{"formula": "GeHf2", "sg": "I4/mcm", "xc": "r²SCAN-L", "remark": "doubtful", "density of states within about 0.4 eV of the Fermi level [states/eV per atom]": 0.410}